3C-SiC (F-43m) with Se on 3.12% of the C sites (1.5×10²¹ cm⁻³), periodic array of neutral dopants, at the undoped r2SCAN lattice, no spin-orbit coupling by r²SCAN (remark: the same calculation in HSE06 missed its lab check) → calculated doping-induced change in the separation of the host-like conduction and valence band edges -0.106 eV
F-43m phase of SiGe with Cd-for-Si substitution at 6.25% of the Si positions (doping level 1.5×10²¹ cm⁻³), ordered alloy, periodic dopants in charge state q = 0, undoped lattice parameters from r2SCAN, w/o SOC by r²SCAN (remark: the same calculation in HSE06 missed its lab check) → calculated doping-induced change in the separation of the host-like conduction and valence band edges -0.346 eV
CdTe (F-43m) with Cl replacing 6.25% of the Te atoms (9.0×10²⁰ cm⁻³), neutral dopant repeated periodically, cell clamped at the dopant-free r2SCAN+rVV10 lattice, SO coupling ignored by TASK on r²SCAN geometries (remark: the same calculation in HSE06 missed its lab check) → calculated doping-induced change in the separation of the host-like conduction and valence band edges -0.154 eV
rutile GeO2 (P42/mnm) containing 2.2×10²¹ cm⁻³ substitutional Nb on Ge sites (6.25% site fraction), non-SOC calculation, ordered array of neutral impurities, host at its undoped r2SCAN lattice constants by HSE06 on r²SCAN geometries (remark: not checked against measurements; other states lie between the host-like edges) → calculated doping-induced change in the separation of the host-like conduction and valence band edges 0.322 eV, calculated energy gap between the highest occupied and lowest unoccupied bands of the doped cell on the k-point mesh 1.384 eV
BAs (F-43m) with Te replacing 1.56% of the As atoms (5.7×10²⁰ cm⁻³), non-SOC calculation, ordered array of neutral impurities, host at its undoped r2SCAN lattice constants by TASK on r²SCAN geometries (remark: the same calculation in HSE06 missed its lab check) → calculated doping-induced change in the separation of the host-like conduction and valence band edges -0.036 eV
rutile GeO2 (P42/mnm) containing 1.5×10²¹ cm⁻³ substitutional Mo on Ge sites (4.17% site fraction), non-SOC calculation, ordered array of neutral impurities, host at its undoped r2SCAN lattice constants by LAK on r²SCAN geometries (remark: not checked against measurements; other states lie between the host-like edges) → calculated doping-induced change in the separation of the host-like conduction and valence band edges 0.216 eV
AlSb (F-43m) with O replacing 3.12% of the Sb atoms (5.4×10²⁰ cm⁻³), neutral dopant superlattice, lattice fixed at the undoped r2SCAN+rVV10 value, 3m site, without SOC by HSE06 on r²SCAN geometries (remark: not checked against measurements; other states lie between the host-like edges) → calculated doping-induced change in the separation of the host-like conduction and valence band edges 0.060 eV, calculated energy gap between the highest occupied and lowest unoccupied bands of the doped cell on the k-point mesh 0.325 eV
F-43m phase of AlSb with Se-for-Sb substitution at 6.25% of the Sb positions (doping level 1.1×10²¹ cm⁻³), neutral dopant repeated periodically, cell clamped at the dopant-free r2SCAN+rVV10 lattice, SO coupling ignored by r²SCAN (remark: the same calculation in HSE06 missed its lab check) → calculated doping-induced change in the separation of the host-like conduction and valence band edges -0.039 eV
MgZnO2 in space group Pmc2₁ with 3.12% Ga substitution on the Mg sublattice, 6.6×10²⁰ cm⁻³, ordered alloy, periodic dopants in charge state q = 0, undoped lattice parameters from r2SCAN, w/o SOC by LAK on r²SCAN geometries (remark: the same calculation in HSE06 missed its lab check) → calculated doping-induced change in the separation of the host-like conduction and valence band edges -0.076 eV
F-43m phase of GaP with Ge-for-P substitution at 6.25% of the P positions (doping level 1.5×10²¹ cm⁻³), non-SOC calculation, ordered array of neutral impurities, host at its undoped r2SCAN lattice constants by TASK on r²SCAN geometries (remark: the same calculation in HSE06 missed its lab check) → calculated doping-induced change in the separation of the host-like conduction and valence band edges -0.252 eV
BP (F-43m) with C on 6.25% of the B sites (2.7×10²¹ cm⁻³), periodic array of neutral dopants, at the undoped r2SCAN lattice, no spin-orbit coupling by TASK on r²SCAN geometries (remark: the same calculation in HSE06 missed its lab check) → calculated doping-induced change in the separation of the host-like conduction and valence band edges -0.099 eV
AlSb (F-43m) with Sn replacing 1.56% of the Al atoms (2.7×10²⁰ cm⁻³), neutral dopant repeated periodically, cell clamped at the dopant-free r2SCAN+rVV10 lattice, SO coupling ignored by LAK on r²SCAN geometries (remark: not checked against measurements) → calculated doping-induced change in the separation of the host-like conduction and valence band edges -0.021 eV
cubic BN (F-43m) with Si on 1.56% of the N sites (1.3×10²¹ cm⁻³), periodic array of neutral dopants, at the undoped r2SCAN lattice, site symmetry 3m, no spin-orbit coupling by HSE06 on r²SCAN geometries (remark: not checked against measurements; another form is close in energy, and other methods may prefer it; other states lie between the host-like edges) → calculated doping-induced change in the separation of the host-like conduction and valence band edges 0.178 eV, calculated energy gap between the highest occupied and lowest unoccupied bands of the doped cell on the k-point mesh 1.177 eV